r²SCAN+rVV10 run on amorphous SiO2 with 4.1 OH per nm², reaction O-SiH(NMe2)2* → O-SiH(NMeCH2)* + HNMe2 (hydrogen transfer between ligands; following O-H* + SiH(NMe2)3 → O-SiH(NMe2)2* + HNMe2; the grafted Si is bonded to one O of the surface), 1.45 nm² cell (remark: not checked against measurements; one patch of a glass that a learned potential made; other bonds change too) finished: net reaction energy to the desorbed, separated products = 2.90 eV, reaction energy to the adsorbed products, before desorption = 1.44 eV, energy cost of desorbing the gaseous product from the surface = 1.46 eV
r²SCAN run on amorphous form of InGaZnO₄, O atom (bonded to 2 In and 1 Zn; 3.34 Å from the defect) at an O vacancy (charge 0; the missing O was bonded to 2 In and 2 Zn; nearest metals In at 1.4 Å, Zn at 1.8 Å, In at 2.4 Å, Zn at 2.8 Å and In at 3.8 Å) (remark: such values missed their lab check; a learned potential made the glass) finished: oxygen-17 quadrupolar coupling C_Q = -2.28 MHz, asymmetry parameter η of the electric field gradient tensor = 0.42
PBEsol on HSE06 geometries run on SiO₂/Si₃N₄ (model 2), Si dangling bond (backed by three N) (charge -1; 5.4 Å into the amorphous Si3N4 from the interface; nearest its centre are Si at 0.0 Å, N at 1.7 Å and N at 1.7 Å) in a stack (remark: atoms' shifts narrowly missed their lab check; one small model of the interface; the defect has rebonded away from its first site) finished: defect-induced initial-state Si 2p binding-energy shift for one atom 3.0 Å from the defect center (lower-valued of 2 site types at that distance) = -0.25 eV, initial-state Si 2p core-level shift (CLS) in binding energy due to the defect for a single atom at 3.0 Å from its centre (higher in value of 2 inequivalent sites there) = -0.19 eV, defect-induced initial-state ΔEB(Si 2p) for one atom at a distance of 3.1 Å from the defect center = -0.13 eV, defect-induced initial-state N 1s binding-energy shift for one atom 3.2 Å from the defect center (lower-valued of 2 site types at that distance) = -0.55 eV, initial-state N 1s core-level shift (CLS) in binding energy due to the defect for a single atom at 3.2 Å from its centre (higher in value of 2 inequivalent sites there) = -0.21 eV, defect-induced initial-state N 1s binding-energy shift averaged over 2 atoms 3.3 Å from the defect center = -0.46 eV
ωB97M-V/SMD//B3LYP-D4 with 12 explicit outer waters run on aqueous half-reaction [TiO(H2O)5]²⁺ + H⁺ + e⁻ ⇌ [Ti(OH)(H2O)5]²⁺ (remark: the method's mean absolute error on like measurements is 0.19 V) finished: E°_red (vs. SHE) = 0.33 V
PBEsol on r²SCAN geometries run on NbC (columbium carbide) (Fm3̄m, No. 225), interstitial Cu diffusion (remark: not checked against measurements; the ideal crystal is unstable in this method) finished: migration barrier in all three dimensions = 2.46 eV, dissolution energy of Cu at the rate-limiting saddle point (reference: bulk copper) = 7.98 eV
r²SCAN run on Si (elemental silicon) (Fd3̄m, No. 227), ordered alloy with B substituting for 1 of 16 Si atoms, neutral Si15B cell of symmetry F-43m, in tension along [111], other stresses relaxed finished: transverse strain along [11̄0] at 15% tensile strain = -2.0 %, transverse strain along [11̄0] at 16.2% tensile strain = -2.0 %, transverse strain along [11̄0] at 17.5% tensile strain = -2.1 %, transverse strain along [11̄0] at 18.8% tensile strain = -2.1 %, transverse strain along [11̄0] at 20% tensile strain = -2.1 %
ωB97M-V//ωB97X-D3(BJ) run on the gas-phase dissociation MoOBr2⁻ → MoBr2 + O⁻ (remark: not checked against measurements; unsure, as CCSD(T) disagrees) finished: reaction energy for dissociation at 0 K = 7.33 eV
ωB97M-V//ωB97X-D3(BJ) run on gaseous IrCp(CO)(py), name: carbonyl(cyclopentadienyl)(pyridine)iridium finished: carbon 2p content of the orbital vacated by vertical electron removal = 46 %, iridium 5d content of the orbital vacated by vertical electron removal = 44 %, oxygen 2p content of the orbital vacated by vertical electron removal = 6 %, root-mean-square (RMS) radius of the orbital from which the electron is removed in vertical ionization = 2.0 Å
rev-vdW-DF2//r²SCAN+rVV10 run on a-Al₂O₃ slab with 7.2 surface OH per nm², reaction [C6H5N]H* + Mo(NtBu)2(NMe2)2 → [C6H5N]Mo(NtBu)2(NMe2)* + HNMe2 (Mo(NtBu)2(NMe2)2 = bis(tert-butylimido)bis(dimethylamido)molybdenum) at a full inhibitor layer of aniline (bound by aniline + OH* → C6H6N* + H2O; 4.5 per nm²), less one molecule per cell,, 1.11 nm² cell (remark: not checked against measurements; one patch of a glass that a learned potential made; the slab has a lower form) finished: TS energy relative to separated reactants = 2.11 eV, reaction energy from the separated reactants to the adsorbed products = 1.75 eV, ΔE_rxn (separated reactants → separated products) = 1.52 eV
dielectric-dependent range-separated hybrid r²SCAN run on Au adatom on freestanding monolayer 1T-HfS₂ (remark: depends on the cell's size; such values missed their lab check) finished: E(0/-1) - E_VBM = 2.38 eV, E_CBM - E(0/-1) = 0.67 eV, ε(0/-1) vs. vacuum = -5.11 eV
LC-ωPBE-D3(BJ)/SMD//B3LYP-D4 run on water-induced Si–N bond scission in aqueous Si(NH₂)₃-N(CH₃)SiH₃ (a molecular model of SiCN), 3 further explicit waters, in pure water, associative path (remark: this method missed its lab check) finished: Gibbs free energy of the reactant complex relative to the separated reactants at 25 °C = 5.9 kJ mol⁻¹, Gibbs free energy of the first transition state (Si-O bond formation) relative to the separated reactants at 25 °C = 80.6 kJ mol⁻¹, Gibbs free energy of the first intermediate (adduct) relative to the separated reactants at 25 °C = -1.5 kJ mol⁻¹, relative free energy of the second transition structure (H transfer) at 25 °C, with the sum of the isolated reactants set to zero = 19.7 kJ mol⁻¹, free energy of intermediate 2 (an adduct) with respect to the isolated reactants at 25 °C = 13.7 kJ mol⁻¹, relative Gibbs energy of the third transition state (hydrogen transfer, 25 °C, separated reactants = 0) = 50.5 kJ mol⁻¹
RPBE on r²SCAN geometries run on Ag at an Ta site in a-Ta₄N₅, mean over sites (remark: not checked against measurements; a learned potential made the glass; some hops differ from the host atom's; only 1 site gave a value; sites were chosen for an easy hop of the host's atom) finished: activation energy of the vacancy hop relative to that of Ta itself (difference in barriers minus vacancy binding) = 0.39 eV
PBEsol + Boltzmann transport with a constant mean free path run on AlB2-type CaGa₂ (P6/mmm, No. 191), r2SCAN structure (remark: the same calculation in r2SCAN missed its lab check; the lattice has imaginary phonons at 295 K in one or more functionals) finished: single-band carrier concentration at 295 K from the absolute value of the mean RH = 2.25 ×10²² cm⁻³, ratio of Hall mobility to mean free path (in nm) at 295 K = 1.77 cm²/(V s)
rev-vdW-DF2 run on MoO₂(CH₃)I_ads on molybdenum (321) (remark: this method missed its lab check; some starts fell apart, so it may be short-lived) finished: ΔE_form, energy zero set by solid Mo and CH₄, HI, H₂O and H₂ gases = -5.25 eV
GGA-PBEsol run on the Hf adatom on Al/Hf-terminated CrB-type HfAl(001), ideal cut (remark: the same calculation in r2SCAN missed its lab check on pure metals' adatoms; its lowest form is Hf on Al's site plus Al adatom; a lower path may exist; this ideal face wouldn't be stable in equilibrium) finished: Em⊥, migration barrier perpendicular to the [100] direction = 2.36 eV, ETS − E(lowest metastable state) on the migration path across [100] = 1.92 eV, energy difference ΔE (saddle point minus unreconstructed defect) for the path across [100] = 1.15 eV
r²SCAN+rVV10//rev-vdW-DF2 run on adsorbed MoO₂(HCl)(NH₂)Cl on β-phase Mo₂N(001) with a mixed Mo–N termination (remark: the same calculation in rev-vdW-DF2 missed its lab check; some starts fell apart, so it may be short-lived) finished: ΔE_form, energy zero set by solid Mo and HCl, NH₃, H₂O and H₂ gases = -6.24 eV
harmonic transition-state theory on rev-vdW-DF2 run on Me-amd* + BH₂* formation from BH₂N(C(CH₃)(NCH₃))(CH₃)* on a (111)-oriented Ir surface, Me-amd: N,N'-dimethylacetamidinate (remark: this method missed its lab check on barriers; only an estimate, as no saddle converged; further bonds break past the saddle) finished: log10 of the reverse reaction rate per site in s⁻¹ at unit coverages and 300 °C = 7.0, log10 of the reactive uptake coefficient per gas-surface collision at T = 300 °C = 0.0
HSE run on rutile titanium(IV) oxide, O vacancy defect (Vac(O)), charge +1, spin 1/2, about Cs symmetry (remark: the defect's images may have set the spin's place; its structure isn't quite that of the measured centre) finished: total spin population on the O atoms = 0.05 electrons, total spin population on the Ti atoms = 0.95 electrons
r²SCAN run on amorphous In-Ga-Zn oxide (In:Ga:Zn = 1:1:4), In atom (with a share of the trapped electrons; neighbours O at 2.06, 2.21, 2.29 and 2.31 Å; nearest metal Zn at 2.61 Å; 2.68 Å from the defect) at interstitial H (charge -1; as a hydroxyl; nearest metals Zn at 2.4 Å, Zn at 2.6 Å, Zn at 2.6 Å, Ga at 2.7 Å and In at 2.7 Å) (remark: a learned potential made the glass; the structure isn't a minimum in HSE06; it may ionize in a larger cell; metals trap two of the electrons, and in HSE06 such forms are almost never as stable as charge +1) finished: increase in s-electron count within the atomic sphere relative to the same atom without the defect = 0.16
r²SCAN+rVV10//rev-vdW-DF2 run on SiH overlayer on NiSi(111) with both Ni and Si exposed, 1.16 nm² cell (remark: not checked against measurements; the surface itself rearranges) finished: ΔEf per adsorbate at 11.2 nm^-2 vs. SiH₄(g) and H₂(g), mean = -0.38 eV
RPBE//rev-vdW-DF2 run on an adlayer of acac on Sc/Si-terminated ScSi(010) (axes c < a < b), 1.6 nm² cell, acac: acetylacetonate (remark: not checked against measurements; the program warned about an electronic state) finished: mean formation energy per adsorbate at 3.8 per nm², referenced to CH₄(g), H₂O(g) and H₂(g) = 4.64 eV
rev-vdW-DF2 run on surface decomposition of CH₃O* to HCHO* + H* on the Al termination of RuAl(100) (remark: not checked against measurements) finished: reaction energy E_rxn, non-interacting separate adsorbates = 0.60 eV
r²SCAN+rVV10 run on As2Se3 (C2/m), interstitial Cr (remark: this charge state isn't settled) finished: nearest-neighbour distance dNN of Cr (neighbour: Se), charge 0 = 2.44 Å
rev-vdW-DF2//r²SCAN+rVV10 run on a-HfO₂ slab with 6.7 surface OH per nm², reaction O-H* + HfCp(NMe2)3 → O-Hf(C5H5)(NMe2)2* + HNMe2 (HfCp(NMe2)3 = (cyclopentadienyl)tris(dimethylamido)hafnium) at a full inhibitor layer of 1,3-dimethylimidazol-2-ylidene (bound by IMe + H* → C5H9N2*; 0.8 per nm²), 1.19 nm² cell (remark: not checked against measurements; one patch of a glass that a learned potential made) finished: reaction energy from the separated reactants to the adsorbed products = -2.11 eV, ΔE_rxn (separated reactants → separated products) = -1.50 eV